Calculated properties

## trigonal Nb2CaO6 (P-31m, trigonal)
r²SCAN results
calculated minimum direct energy gap: 4.08 eV

## tetragonal NbBaO2N (P4mm, tetragonal)
HSE results
calculated minimum direct energy gap: 3.36 eV
mass density: 6.26 g/cm3
signed distance to the hull of all other phases (positive above): 20 meV/atom

## CaPt3O6 (Cmmm)
HSE results
calculated minimum direct energy gap: 1.11 eV

## Cs2GeICl3 (Pnma)
r²SCAN results
calculated minimum direct energy gap: 2.85 eV

## rhombohedral YKO2 (R-3m, rhombohedral)
GGA-PBEsol results
calculated minimum direct energy gap: 4.21 eV

## orthorhombic CuNaO2 (Pmmn, orthorhombic)
r2SCAN+U results
calculated minimum direct energy gap: 1.04 eV

## rhombohedral HoLiSe2 (R-3m, rhombohedral)
HSE results
remark: 4f levels left out
calculated minimum direct energy gap: 3.63 eV

## triclinic Ni3BaK2O6 (P-1, triclinic)
r2SCAN+U results
calculated minimum direct energy gap: 0.86 eV
calculated SOC-corrected band gap: 0.86 eV

## NaAg3Bi2Ni4V6O24 (C2/c)
r2SCAN+U results
calculated minimum direct energy gap: 2.06 eV

## rhombohedral PaInO3 (R3m, rhombohedral), spin-unpolarized
HSE results
calculated minimum direct energy gap: 3.21 eV
mass density: 7.89 g/cm3

## tetragonal Ni2HfCaSb2 (P-4m2, tetragonal)
HSE results
calculated minimum direct energy gap: 1.07 eV

## ZnIn3As3Te (R3m)
HSE results
calculated minimum direct energy gap: 0.77 eV

## orthorhombic CdMg3Sb8 (C222, orthorhombic)
HSE results
calculated minimum direct energy gap: 1.30 eV

## monoclinic PdRb6Ge2S8 (C2/m, monoclinic)
HSE results
calculated minimum direct energy gap: 2.85 eV
calculated SOC-corrected band gap: 2.73 eV

## monoclinic Al4MgTe7 (P2_1, monoclinic)
HSEsol results
calculated minimum direct energy gap: 2.09 eV
calculated SOC-corrected band gap: 1.66 eV
mass density: 4.65 g/cm3
signed distance to the hull of all other phases (positive above): 58 meV/atom

## Ag2MgSiTe4 (I-42m)
HSE results
calculated minimum direct energy gap: 1.43 eV

## orthorhombic Pd2Se2S (Pmmn, orthorhombic)
HSE results
calculated minimum direct energy gap: 0.95 eV

## TlNbO2F2 (Pc)
r2SCAN+rVV10 results
calculated minimum direct energy gap: 3.27 eV

## orthorhombic Y2S3 (Fddd, orthorhombic)
r2SCAN+rVV10 results
calculated minimum direct energy gap: 2.17 eV
lab value: Y2S3 (monoclinic, P21/m): band gap 2.58 eV

## Zn2SiO4-II
HSE results
calculated minimum direct energy gap: 4.76 eV
mass density: 4.63 g/cm3
signed distance to the hull of all other phases (positive above): 26 meV/atom
lab value: Zn2SiO4 (willemite, R-3): band gap 5.4 eV, density 4 g/cm³ (specific gravity)

## tetragonal SnCoAg2S4 (I-4, tetragonal)
HSE results
calculated minimum direct energy gap: 1.91 eV

## triclinic NiTl2As4Se8 (P-1, triclinic)
HSE results
calculated minimum direct energy gap: 1.70 eV
calculated SOC-corrected band gap: 1.41 eV

## orthorhombic Ga2GeO5 (Pnma, orthorhombic)
HSE results
calculated minimum direct energy gap: 4.43 eV

## cubic PtI2 (Im-3m, cubic)
HSE results
calculated minimum direct energy gap: 0.79 eV
calculated SOC-corrected band gap: 0.84 eV

## YMg4Al7C8 (P1)
r2SCANh results
calculated minimum direct energy gap: 2.25 eV
mass density: 3.27 g/cm3

## wurtzite CoO (P63mc)
HSE results
calculated minimum direct energy gap: 2.25 eV

## orthorhombic CoLuH3 (Cmcm, orthorhombic)
HSE results
calculated minimum direct energy gap: 1.00 eV

## foordite Nb2SnO6
HSE results
calculated minimum direct energy gap: 2.61 eV
calculated SOC-corrected band gap: 2.48 eV
lab value: optical gap 2.3 eV (powder, diffuse reflectance)

## B8 BaO
HSE results
calculated minimum direct energy gap: 3.84 eV
calculated SOC-corrected band gap: 3.80 eV
lab value: BaO (NaCl type, Fm-3m): smallest direct gap 3.98 eV (single crystal, 2 K, direct gap at X point); BaO (cubic, Fm-3m): band gap 3.8 eV (300 K)

## Zn2BeO3 (Imm2)
HSE results
calculated minimum direct energy gap: 3.59 eV

## orthorhombic Ge19S22 (Amm2, orthorhombic)
HSE results
calculated minimum direct energy gap: 1.52 eV
calculated SOC-corrected band gap: 1.41 eV

## monoclinic CdHgAsBr (P2/m, monoclinic)
HSE results
calculated minimum direct energy gap: 1.86 eV